DFT results

crystal, space group, method, remark, result
NaCd₂GaO₄, I4̄2m, r2SCAN, -, directional harmonic mean hole mass ⟨1/mh*⟩⁻¹ 0.689 m_e
Ba₃SrTe₂Br₄, Pm, rVV10, -, directional harmonic mean hole mass ⟨1/mh*⟩⁻¹ 0.794 m_e; Voigt–Reuss–Hill shear modulus 8.75 GPa; isotropic Young's modulus in the Voigt–Reuss–Hill (VRH) scheme 22.79 GPa; frequency of the highest optical mode at Γ in the computed cell 137.3 1/cm; enthalpy of mixing ΔH_mix from the R3̄m end members Sr₂TeBr₂ and Ba₂TeBr₂ 3.031 meV/atom; ν_VRH 0.302
chalcopyrite NaPN₂, I4̄2d, PBEsol, doubtful, directional harmonic mean hole mass ⟨1/mh*⟩⁻¹ 1.488 m_e
RbCaSbBr₆, P312, LDA, doubtful: it relaxed to a cell whose proportions differ from the given one's by over 8%, directional harmonic mean hole mass ⟨1/mh*⟩⁻¹ 1.824 m_e
La₂YMoO₆, P1, HSE06, not the ground state; doubtful, directional harmonic mean hole mass ⟨1/mh*⟩⁻¹ 3.744 m_e
MgCdZn2Te4, P-42m, r2SCAN+D4, -, directional harmonic mean hole mass ⟨1/mh*⟩⁻¹ 0.300 m_e
Cs₂SbOF₅, I4mm, r2SCAN+D3(BJ)-ATM, doubtful, directional harmonic mean hole mass ⟨1/mh*⟩⁻¹ 3.204 m_e
SrCaMgAsP, Cmc2₁, HSE06, -, directional harmonic mean hole mass ⟨1/mh*⟩⁻¹ 0.363 m_e; frequency of the highest optical mode at Γ in the computed cell 310.5 1/cm; enthalpy of mixing ΔH_mix from the Cmc21 end members SrCaMgP₂ and SrCaMgAs₂ 2.963 meV/atom
Mg₂CdZn₃Te₆, P3m1, r2SCAN, -, directional harmonic mean hole mass ⟨1/mh*⟩⁻¹ 0.378 m_e
BaSr₂NiSi₂O₈, P3̄m1, r2SCAN, doubtful, directional harmonic mean hole mass ⟨1/mh*⟩⁻¹ 3.609 m_e
SrSnP2O8, C2/m, WC, doubtful, directional harmonic mean hole mass ⟨1/mh*⟩⁻¹ 2.056 m_e
Be₂Cd₂SeS₃, Pm, GLLB-SC, -, directional harmonic mean hole mass ⟨1/mh*⟩⁻¹ 0.564 m_e